Relaxed structures from a DFT study of these cases:
- W on Ga's site with added F near the interface of amorphous HfO2 on amorphous InGaZnO4
- W on Ga's site near the interface of amorphous HfO2 on amorphous InGaZnO4

They can include metastable forms and reference structures, such as a clean host or a free molecule. Learned potentials proposed many of the starting structures, and made any amorphous part.

A periodic cell (FGa19Hf40In20O160WZn20, charge +2), relaxed in r2SCAN:
261
Lattice="11 0 0 0 11 0 0 0 26.3517" pbc="T T T"
O 7.942 0.996 0.041
O 6.129 8.363 0.06
In 1.788 9.297 0.225
O 4.447 5.685 0.432
O 5.24 0.064 0.454
Ga 0.935 4.34 0.707
O 3.506 8.251 0.667
O 10.419 5.573 0.842
In 9.569 2.162 0.882
Zn 5.291 2.002 0.994
O 0.279 7.945 1.11
O 7.672 9.748 1.518
Zn 7.059 7.506 1.571
O 7.243 5.425 1.693
In 4.906 9.56 1.817
In 9.756 9.569 1.84
O 0.81 10.285 1.833
In 1.941 1.041 1.892
O 0.845 2.858 1.984
O 1.901 5.381 1.97
Zn 7.326 0.574 2.051
O 3.722 2.153 2.183
Ga 9.063 5.506 2.212
In 3.707 6.595 2.196
O 6.699 2.41 2.336
O 8.864 7.455 2.283
Ga 0.727 6.783 2.481
O 9.325 0.826 2.604
O 9.293 3.655 2.624
O 5.439 7.742 2.749
O 3.264 10.45 2.806
Zn 2.996 3.768 2.877
Zn 6.245 4.195 2.882
O 2.056 7.832 3.148
O 4.564 4.884 3.447
O 5.905 10.855 3.39
O 10.522 5.933 3.624
Ga 1.684 9.628 3.554
Zn 4.292 0.935 3.691
Zn 8.206 2.458 3.828
In 0.169 3.854 3.771
O 10.41 9.297 3.913
O 1.283 0.641 4.065
O 7.75 6.006 4.531
In 9.2 7.619 4.496
In 10.252 0.391 4.551
O 2.055 4.027 4.576
In 5.896 7.197 4.708
Ga 6.902 10.4 4.835
O 3.794 6.879 4.929
O 6.828 3.302 4.998
O 7.37 8.675 4.989
O 8.226 0.719 5.186
O 10.235 2.645 5.157
O 3.797 1.746 5.364
O 2.181 9.496 5.413
In 3.715 4.859 5.5
Ga 7.325 4.827 5.877
Zn 5.483 2.208 6.008
In 2.096 0.648 6.054
Ga 3.107 8.07 6.096
O 6.04 0.139 6.314
O 5.71 5.628 6.318
O 0.042 10.736 6.445
O 9.978 7.554 6.469
O 4.826 8.544 6.746
Zn 0.485 8.814 6.693
Ga 10.672 3.08 6.89
Ga 7.774 1.042 7.04
O 1.885 7.482 7.323
O 0.129 4.79 7.369
O 8.382 4.932 7.394
O 1.041 1.951 7.537
O 3.332 4.578 7.524
Ga 9.82 6.113 7.543
Ga 4.947 10.22 7.482
O 9.227 2.213 7.731
O 6.489 2.318 7.671
Zn 5.673 7.029 7.669
O 3.222 10.819 7.752
Zn 1.777 5.68 7.996
O 8.511 10.624 7.963
In 10.465 0.39 8.338
O 7.26 7.315 8.7
O 0.738 9.557 8.831
In 7.86 3.505 8.907
Zn 2.075 2.403 9.049
Ga 4.285 4.657 9.149
O 5.822 10.499 9.06
O 4.569 6.569 9.213
In 7.604 9.261 9.169
Zn 5.461 1.526 9.347
O 10.337 6.633 9.308
Ga 2.474 10.142 9.323
O 3.918 2.866 9.55
Ga 10.935 8.321 9.923
O 6.125 4.556 9.96
O 2.383 5.633 10.008
O 7.147 2.036 10.237
O 3.686 9.079 10.244
O 2.109 0.637 10.262
O 10.1 0.892 10.267
In 6.327 6.655 10.541
Ga 3.29 7.245 10.522
O 9.344 9.014 10.485
O 9.045 3.978 10.646
O 1.302 2.954 10.807
Ga 9.636 5.71 10.776
O 4.867 0.88 11.134
O 6.54 8.864 11.07
O 1.347 7.976 11.154
Ga 5.096 10.07 11.226
In 8.361 0.784 11.283
Zn 0.615 0.951 11.44
Ga 1.643 4.631 11.422
In 3.272 2.084 11.576
Zn 6.656 3.4 11.648
O 8.172 6.463 11.58
O 0.034 5.402 11.942
O 4.565 6.809 11.887
O 3.279 4.134 12.225
In 8.404 8.467 12.311
In 9.678 3.33 12.617
O 0.363 10.055 12.654
F 2.968 9.237 12.83
O 8.298 10.469 12.838
O 7.722 2.129 12.857
O 10.581 1.546 12.991
Ga 4.404 5.334 12.985
W 1.091 8.467 13.027
O 6.093 4.51 13.17
O 5.315 10.449 13.206
O 2.445 1.236 13.308
O 10.497 7.624 13.329
O 2.046 6.72 13.432
O 0.79 3.831 13.733
Zn 7.53 5.889 13.838
O 9.198 4.815 13.945
O 7.298 7.749 13.859
Zn 9.905 10.905 13.868
Zn 5.766 8.767 13.952
Zn 3.575 10.82 14.08
Hf 0.236 5.678 14.189
Hf 6.828 1.043 14.483
Hf 1.095 2.04 14.589
O 4.282 5.494 14.833
O 1.552 8.702 14.841
O 5.037 2.04 15.152
O 8.407 0.121 15.298
Hf 3.062 7.136 15.335
O 0.241 0.224 15.453
O 7.467 2.743 15.512
Hf 5.696 4.008 15.48
O 4.717 8.28 15.463
O 10.209 2.62 15.578
O 7.171 5.351 15.805
O 1.623 5.737 15.771
O 10.158 5.927 15.929
O 5.883 10.736 15.861
O 2.964 10.787 15.93
O 2.221 2.677 16.051
Hf 8.984 4.25 16.091
Hf 9.573 1.016 16.57
Hf 1.18 9.752 16.741
Hf 4.45 0.89 16.823
O 7.578 7.791 16.922
Hf 6.014 9.028 17.041
O 2.397 7.864 17.158
O 10.763 8.187 17.162
O 5.324 4.227 17.376
Hf 0.58 6.341 17.435
O 10.953 4.135 17.552
O 10.29 10.546 17.766
Hf 1.815 3.299 17.852
O 8.322 4.528 17.953
O 5.954 1.483 18.091
Hf 6.782 6.023 18.059
O 5.154 7.483 18.054
Hf 8.994 8.607 18.195
O 9.172 1.869 18.328
O 7.479 10.005 18.345
O 4.75 10.149 18.32
O 3.471 2.114 18.353
O 2.065 10.272 18.395
O 2.146 5.219 18.571
O 0.898 1.875 18.887
Hf 3.485 8.491 19.021
Hf 5.293 3.192 19.208
Hf 9.851 3.655 19.241
O 8.138 7.071 19.248
O 10.586 6.06 19.273
Hf 9.944 0.381 19.685
O 5.877 5.228 19.678
O 1.646 7.768 19.715
Hf 6.391 0.294 19.773
Hf 2.609 0.733 19.824
O 10.01 9.087 19.93
O 6.892 2.456 20.254
O 4.628 1.235 20.435
Hf 1.395 5.782 20.401
O 8.678 4.647 20.49
O 3.074 9.873 20.614
O 8.235 0.045 20.718
O 0.477 4.012 20.653
O 4.266 7.568 20.658
O 0.646 0.114 20.762
O 9.771 2.146 20.786
O 4.163 3.801 20.778
Hf 9.264 6.516 20.931
Hf 0.781 9.06 21.121
O 2.335 1.992 21.427
O 6.066 9.906 21.42
Hf 4.709 5.69 21.555
O 0.154 6.981 21.743
Hf 7.608 3.535 21.813
Hf 0.448 2.271 21.905
O 8.01 7.768 21.856
O 2.571 5.891 21.996
Hf 4.191 2.316 22.346
O 6.548 5.198 22.251
Hf 4.254 9.174 22.267
Hf 7.987 9.727 22.341
O 2.14 8.632 22.604
O 10.153 9.509 22.562
O 4.072 0.181 22.838
O 8.956 5.498 22.829
O 6.218 2.412 22.909
O 5.152 7.357 23.082
O 4.209 4.273 23.201
O 8.776 2.85 23.32
O 0.649 0.821 23.462
O 0.471 3.42 23.53
Hf 1.589 6.915 23.48
Hf 7.282 6.696 23.558
O 8.568 0.08 23.951
O 7.322 8.744 24.061
O 3.334 2.1 24.305
Hf 9.733 4.396 24.404
Hf 10.442 10.415 24.381
O 4.014 9.225 24.505
O 6.171 0.277 24.556
Hf 7.352 1.965 24.61
O 0.126 6.004 24.586
O 3.003 6.301 24.71
Hf 4.175 0.204 24.865
O 5.944 5.795 24.875
O 0.663 8.607 24.88
Hf 1.262 2.036 25.015
Hf 4.061 4.315 25.171
O 8.548 6.318 25.218
Hf 4.636 7.383 25.326
O 5.634 3.038 25.729
O 8.296 3.569 25.681
Hf 7.317 9.987 25.762
O 10.841 0.778 25.923
O 10.81 3.306 25.927
Hf 10.204 7.265 25.864
O 9.347 9.234 25.89
O 2.317 3.676 26.002
O 2.43 0.37 26.099
Zn 6.884 4.799 26.262

A periodic cell (FGa19Hf40In20O160WZn20, charge +2), relaxed in HSE06:
261
Lattice="11 0 0 0 11 0 0 0 26.3517" pbc="T T T"
O 7.954 1.014 0.052
O 6.122 8.387 0.071
In 1.781 9.304 0.231
O 4.424 5.708 0.431
O 5.25 0.067 0.467
Ga 0.925 4.335 0.712
O 3.49 8.264 0.667
O 10.429 5.582 0.833
In 9.591 2.135 0.887
Zn 5.288 2.002 1.004
O 0.258 7.951 1.118
O 7.707 9.742 1.507
Zn 7.047 7.487 1.561
O 7.245 5.41 1.675
In 4.9 9.547 1.8
In 9.758 9.535 1.849
O 0.804 10.275 1.839
In 1.937 1.026 1.888
Zn 7.332 0.563 2.041
O 0.857 2.849 1.988
O 1.894 5.378 1.97
O 3.705 2.13 2.18
Ga 9.064 5.489 2.185
In 3.69 6.591 2.191
O 8.846 7.424 2.294
O 6.678 2.387 2.375
Ga 0.71 6.77 2.472
O 9.323 0.834 2.615
O 9.299 3.645 2.599
O 5.42 7.727 2.739
O 3.264 10.433 2.792
Zn 2.98 3.755 2.856
Zn 6.245 4.189 2.856
O 2.042 7.818 3.133
O 4.56 4.85 3.431
O 5.908 10.815 3.364
Ga 1.7 9.615 3.535
O 10.517 5.909 3.612
Zn 4.301 0.915 3.672
Zn 8.216 2.442 3.822
In 0.157 3.837 3.766
O 10.354 9.264 3.912
O 1.27 0.601 4.059
In 10.244 0.346 4.538
O 7.73 5.956 4.542
In 9.167 7.573 4.492
O 2.042 3.995 4.561
In 5.878 7.135 4.677
Ga 6.906 10.346 4.798
O 3.777 6.819 4.883
O 6.857 3.238 5.048
O 7.335 8.617 4.976
O 10.223 2.607 5.128
O 8.227 0.649 5.179
O 3.799 1.688 5.362
O 2.156 9.453 5.393
In 3.699 4.816 5.474
Ga 7.311 4.785 5.894
In 2.079 0.617 6.026
Zn 5.49 2.155 6.004
Ga 3.062 8.001 6.033
O 6.03 0.087 6.265
O 5.684 5.582 6.28
O 0.031 10.696 6.431
O 9.931 7.483 6.467
O 4.777 8.478 6.686
Zn 0.446 8.751 6.656
Ga 10.649 3.011 6.866
Ga 7.769 0.979 7.013
O 1.852 7.38 7.244
O 0.11 4.719 7.317
O 8.363 4.851 7.418
Ga 4.904 10.16 7.368
O 1.023 1.897 7.51
O 3.34 4.477 7.493
Ga 9.806 6.032 7.534
Zn 5.615 6.977 7.636
O 6.487 2.216 7.697
O 9.211 2.152 7.722
O 3.209 10.787 7.702
Zn 1.773 5.583 7.946
O 8.502 10.557 7.921
In 10.438 0.32 8.321
O 7.219 7.232 8.651
O 0.687 9.447 8.763
In 7.858 3.412 8.934
O 5.839 10.363 8.934
Zn 2.076 2.326 9.016
Ga 4.271 4.573 9.134
In 7.697 9.13 9.085
O 4.557 6.46 9.174
Ga 2.389 10.076 9.222
Zn 5.457 1.48 9.344
O 10.342 6.503 9.301
O 3.922 2.783 9.555
O 6.134 4.485 9.938
Ga 10.975 8.185 9.896
O 2.373 5.51 9.969
O 3.615 8.929 9.998
O 2.045 0.556 10.184
O 10.021 0.813 10.231
O 7.094 1.975 10.29
O 9.376 8.881 10.4
In 6.323 6.576 10.502
Ga 3.254 7.123 10.468
O 8.997 3.885 10.745
Ga 5.086 9.898 10.655
O 1.333 2.872 10.788
Ga 9.649 5.601 10.8
O 4.763 0.623 11.034
O 6.538 8.807 10.977
O 1.408 7.936 11.119
In 8.326 0.76 11.333
Zn 0.551 0.972 11.364
Ga 1.65 4.538 11.435
In 3.276 1.969 11.531
O 8.175 6.416 11.52
Zn 6.714 3.43 11.671
O 4.551 6.718 11.797
O 0.09 5.417 11.922
O 3.308 4.058 12.205
In 8.451 8.394 12.236
O 0.516 10.073 12.591
In 9.582 3.275 12.792
F 3.111 9.259 12.795
O 8.492 10.354 12.755
O 7.729 2.1 12.902
O 10.621 1.55 12.987
Ga 4.392 5.302 12.974
W 1.201 8.498 12.997
O 6.102 4.52 13.187
O 2.507 1.276 13.322
O 10.606 7.676 13.296
O 2.128 6.762 13.423
O 5.527 10.815 13.513
O 0.822 3.866 13.723
O 7.253 7.791 13.745
O 9.211 4.896 13.942
Zn 7.491 5.943 13.885
Zn 9.96 10.893 13.866
Zn 5.876 9.001 13.961
Zn 3.661 10.904 14.105
Hf 0.284 5.722 14.166
Hf 6.759 1.087 14.589
Hf 1.127 2.072 14.568
O 4.312 5.55 14.817
O 1.633 8.761 14.804
O 8.434 0.186 15.265
O 5.028 2.125 15.312
Hf 3.136 7.214 15.329
O 0.273 0.258 15.444
O 4.792 8.381 15.441
O 10.204 2.667 15.528
O 7.476 2.882 15.534
Hf 5.721 4.079 15.531
O 1.664 5.83 15.75
O 7.188 5.446 15.836
O 10.203 5.969 15.906
O 3.007 10.828 15.95
O 2.186 2.699 16.079
Hf 8.993 4.313 16.102
O 5.959 10.842 16.074
Hf 9.608 1.053 16.544
Hf 1.235 9.791 16.742
Hf 4.449 0.925 16.922
O 7.599 7.848 16.948
O 2.444 7.94 17.149
Hf 6.04 9.076 17.099
O 10.803 8.23 17.163
O 5.372 4.324 17.43
Hf 0.6 6.377 17.411
O 10.955 4.171 17.546
O 10.306 10.584 17.755
Hf 1.812 3.331 17.872
O 8.342 4.586 17.963
Hf 6.789 6.07 18.092
O 5.161 7.525 18.075
O 5.96 1.548 18.171
Hf 9.028 8.65 18.207
O 9.198 1.905 18.303
O 3.48 2.183 18.398
O 7.51 10.034 18.403
O 4.776 10.185 18.41
O 2.099 10.336 18.4
O 2.141 5.263 18.562
O 0.909 1.912 18.91
Hf 3.495 8.538 19.047
Hf 5.312 3.251 19.248
Hf 9.854 3.688 19.239
O 10.598 6.107 19.268
O 8.162 7.123 19.268
Hf 9.946 0.418 19.678
O 5.89 5.286 19.723
O 1.658 7.812 19.721
Hf 6.395 0.335 19.815
Hf 2.608 0.778 19.863
O 10.035 9.154 19.935
O 6.892 2.507 20.307
Hf 1.39 5.824 20.39
O 4.624 1.271 20.478
O 8.684 4.675 20.491
O 3.048 9.909 20.645
O 8.248 0.085 20.747
O 0.478 4.051 20.652
O 4.269 7.618 20.684
O 0.647 0.161 20.773
O 9.784 2.181 20.767
O 4.177 3.841 20.808
Hf 9.271 6.537 20.932
Hf 0.795 9.104 21.131
O 2.337 2.037 21.461
O 6.078 9.938 21.453
Hf 4.707 5.731 21.581
O 0.159 7.014 21.739
Hf 7.619 3.595 21.844
Hf 0.443 2.303 21.907
O 8.036 7.788 21.881
O 2.569 5.92 21.987
O 6.54 5.24 22.28
Hf 4.256 9.206 22.285
Hf 7.999 9.75 22.347
Hf 4.202 2.349 22.367
O 2.141 8.655 22.62
O 10.167 9.536 22.575
O 8.942 5.489 22.829
O 4.079 0.21 22.862
O 6.232 2.462 22.946
O 5.151 7.387 23.099
O 4.204 4.301 23.219
O 8.803 2.853 23.311
O 0.639 0.851 23.469
O 0.477 3.438 23.543
Hf 1.593 6.933 23.472
Hf 7.284 6.722 23.571
O 8.573 0.097 23.966
O 7.326 8.769 24.069
O 3.34 2.12 24.33
Hf 9.741 4.406 24.402
Hf 10.449 10.431 24.388
O 4.024 9.249 24.511
O 6.179 0.301 24.576
Hf 7.379 1.97 24.603
O 0.127 6.023 24.572
O 3.001 6.326 24.708
Hf 4.184 0.224 24.88
O 5.946 5.834 24.893
O 0.67 8.626 24.894
Hf 1.266 2.053 25.015
Hf 4.05 4.337 25.183
O 8.562 6.339 25.212
Hf 4.628 7.403 25.329
O 8.291 3.582 25.649
O 5.62 3.074 25.765
Hf 7.327 9.999 25.764
O 10.858 0.785 25.933
O 10.799 3.303 25.937
Hf 10.211 7.279 25.852
O 9.357 9.241 25.878
O 2.303 3.695 26.003
O 2.43 0.367 26.108
Zn 6.871 4.781 26.246

A periodic cell (FGa19Hf40In20O160WZn20, charge +2), relaxed in HSE06:
261
Lattice="11 0 0 0 11 0 0 0 26.3517" pbc="T T T"
O 7.832 1.053 0.051
O 5.995 8.421 0.128
In 1.675 9.322 0.227
O 4.342 5.705 0.428
O 5.135 0.116 0.458
Ga 0.83 4.345 0.706
O 3.372 8.271 0.67
In 9.492 2.151 0.858
O 10.325 5.601 0.853
Zn 5.18 2.047 1.005
O 0.136 7.965 1.173
O 7.624 9.779 1.519
Zn 6.907 7.5 1.604
O 7.112 5.425 1.743
In 4.788 9.591 1.781
In 1.859 1.042 1.89
In 9.668 9.567 1.879
O 0.744 10.277 1.871
Zn 7.232 0.613 2.023
O 0.755 2.855 1.983
O 1.771 5.387 1.98
O 3.602 2.175 2.201
Ga 8.957 5.512 2.163
In 3.593 6.574 2.155
O 6.572 2.446 2.354
O 8.679 7.426 2.392
Ga 0.615 6.79 2.528
O 9.246 0.87 2.615
O 9.191 3.674 2.598
O 5.249 7.783 2.786
O 3.202 10.47 2.833
Zn 2.858 3.786 2.905
Zn 6.096 4.218 2.977
O 1.996 7.778 3.212
O 5.814 10.908 3.356
O 4.389 4.892 3.5
O 10.379 5.929 3.637
Ga 1.66 9.614 3.554
Zn 4.217 1.006 3.707
In 0.028 3.857 3.74
Zn 8.101 2.485 3.789
O 10.252 9.307 3.935
O 1.233 0.61 4.088
In 10.201 0.394 4.55
In 9.013 7.621 4.527
O 1.882 4.008 4.599
In 5.709 7.393 4.744
Ga 6.824 10.495 4.796
O 7.351 6.132 4.892
O 6.737 3.344 4.971
O 7.258 8.776 4.95
O 8.175 0.761 5.176
O 10.216 2.641 5.172
O 3.815 6.67 5.275
O 3.737 1.872 5.407
O 2.109 9.428 5.401
In 3.52 4.636 5.635
In 2.034 0.646 6.051
Zn 5.497 2.17 6.053
Ga 7.096 4.759 6.078
Ga 2.975 8.007 6.157
O 5.906 0.161 6.252
O 9.9 7.526 6.412
O 0 10.746 6.471
O 4.764 8.506 6.691
Zn 0.366 8.81 6.661
Ga 10.747 3.124 6.867
Ga 7.892 1.088 7.017
O 5.454 5.003 6.962
O 8.384 4.865 7.377
O 1.776 7.527 7.421
Ga 4.827 10.214 7.385
O 1.085 1.96 7.523
O 0.107 4.819 7.462
Ga 9.753 6.104 7.524
O 6.646 2.305 7.65
O 9.341 2.208 7.731
O 3.023 4.433 7.708
Zn 5.455 6.965 7.671
O 3.09 10.713 7.685
O 8.516 10.655 7.965
Zn 1.696 5.787 8.297
In 10.486 0.452 8.379
O 7.135 7.316 8.541
Zn 2.311 2.82 8.733
Ga 4.738 4.42 8.755
O 5.731 10.434 8.938
In 8.085 3.475 8.969
In 7.46 9.255 9.02
O 0.591 9.584 8.951
O 10.073 6.777 9.241
Zn 5.739 1.39 9.341
O 4.229 2.68 9.279
O 4.574 6.268 9.259
Ga 2.398 10.009 9.277
O 6.365 4.459 9.909
Ga 10.532 8.476 9.923
O 3.705 8.853 9.909
O 10.19 1.034 10.32
O 7.378 1.962 10.269
O 2.062 5.896 10.296
In 6.497 6.523 10.43
O 2.326 0.328 10.484
Ga 3.43 7.1 10.542
O 9.025 9.404 10.49
O 1.623 2.892 10.604
O 9.169 4.131 10.637
Ga 9.884 5.876 10.919
O 6.47 8.746 10.933
Ga 4.944 9.888 11.037
O 5.206 0.709 11.189
In 8.47 0.6 11.312
Zn 0.803 1.109 11.315
In 3.544 1.906 11.33
O 10.968 7.613 11.457
Ga 1.815 4.46 11.565
O 8.282 6.551 11.608
Zn 6.833 3.278 11.681
O 3.663 4.012 11.839
O 4.759 6.737 11.893
F 2.328 8.303 11.888
O 0.072 5.041 12.099
In 8.144 8.585 12.322
In 9.786 3.257 12.479
Ga 4.609 5.157 12.822
O 4.529 9.546 12.791
O 8.011 2.114 12.912
O 0.274 9.814 12.896
O 10.949 1.621 13.038
O 6.302 4.472 13.133
W 0.808 8.136 13.118
O 8.256 10.541 13.054
O 2.897 1.138 13.195
O 1.57 3.799 13.517
Zn 5.42 8.064 13.494
O 1.931 6.542 13.599
Zn 7.854 5.836 13.734
O 7.21 7.631 13.84
O 10.476 7.276 13.877
Zn 10.213 10.98 13.949
O 9.422 4.581 14.064
Zn 3.586 10.492 14.065
Hf 0.415 5.273 14.345
Hf 1.647 2.022 14.438
O 4.293 5.5 14.632
Hf 7.504 1.03 14.733
O 1.765 8.707 14.76
O 5.757 2.279 15.144
O 4.653 8.176 15.314
Hf 5.678 4.253 15.43
Hf 3.001 7.05 15.368
O 9.075 0.047 15.49
O 0.743 0.349 15.487
O 0.245 2.979 15.722
O 7.334 5.252 15.677
O 6.141 10.833 15.73
O 8.54 2.435 15.795
O 3.024 2.631 15.823
O 3.4 10.754 15.946
O 1.785 5.438 16.009
O 10.325 5.924 16.014
Hf 9.115 4.336 16.268
Hf 4.562 1.266 16.537
Hf 10.212 1.322 16.679
Hf 1.222 9.718 16.726
Hf 5.805 9.044 16.769
O 7.466 8.043 16.948
O 2.349 7.802 17.148
O 10.785 8.225 17.167
O 5.367 4.325 17.348
Hf 1.812 3.416 17.393
Hf 0.601 6.383 17.554
O 10.848 4.212 17.726
O 10.47 10.59 17.775
O 5.031 7.408 17.891
O 8.237 4.641 18.023
O 5.833 1.488 18.061
Hf 9.006 8.748 18.136
O 1.012 1.797 18.219
Hf 6.696 6.133 18.208
O 3.436 2.333 18.284
O 2.273 10.212 18.283
O 9.298 1.942 18.359
O 5.07 9.922 18.49
O 2.075 5.136 18.631
O 7.92 10.378 18.58
Hf 3.504 8.481 19.019
Hf 5.179 3.227 19.174
O 8.094 7.2 19.228
O 10.542 6.105 19.343
Hf 9.751 3.744 19.36
Hf 2.505 0.821 19.616
Hf 9.608 0.355 19.657
O 5.786 5.309 19.734
O 1.616 7.744 19.681
Hf 6.265 0.245 19.762
O 9.955 9.012 19.953
O 6.792 2.509 20.19
O 4.503 1.255 20.348
Hf 1.325 5.734 20.43
O 0.517 0.18 20.535
O 8.588 4.767 20.597
O 2.943 9.923 20.579
O 0.383 3.979 20.705
O 4.214 7.6 20.671
O 9.676 2.144 20.787
O 4.139 3.826 20.808
O 8.043 0.167 20.935
Hf 9.207 6.673 20.951
Hf 0.767 9.125 21.025
O 2.22 1.997 21.299
O 5.935 9.914 21.444
Hf 4.619 5.723 21.62
Hf 7.435 3.552 21.774
O 0.117 7.024 21.755
Hf 0.349 2.198 21.881
O 7.873 7.831 21.881
O 2.5 5.932 22.015
Hf 4.059 2.315 22.304
O 6.457 5.224 22.314
Hf 4.133 9.221 22.25
Hf 7.844 9.781 22.405
O 2.034 8.692 22.59
O 10.037 9.572 22.552
O 3.975 0.219 22.829
O 6.078 2.416 22.89
O 8.911 5.661 22.894
O 5.033 7.393 23.104
O 4.09 4.282 23.209
O 8.613 2.92 23.286
O 0.585 0.796 23.449
O 0.33 3.37 23.52
Hf 1.487 6.977 23.47
Hf 7.211 6.731 23.585
O 8.469 0.1 24.022
O 7.202 8.761 24.127
O 3.197 2.108 24.279
Hf 9.636 4.418 24.366
Hf 10.351 10.413 24.366
O 3.912 9.269 24.505
O 6.076 0.3 24.564
Hf 7.224 2.011 24.599
O 0.054 6.018 24.598
O 2.91 6.345 24.712
Hf 4.077 0.24 24.859
O 5.854 5.851 24.902
O 0.582 8.62 24.897
Hf 1.154 2.062 24.997
Hf 3.945 4.356 25.164
O 8.449 6.367 25.286
Hf 4.537 7.429 25.308
O 8.188 3.609 25.645
O 5.513 3.07 25.722
Hf 7.245 10.024 25.782
O 10.752 0.801 25.911
O 10.699 3.336 25.93
Hf 10.123 7.274 25.869
O 9.275 9.245 25.898
O 2.208 3.694 25.993
O 2.335 0.377 26.117
Zn 6.78 4.819 26.279
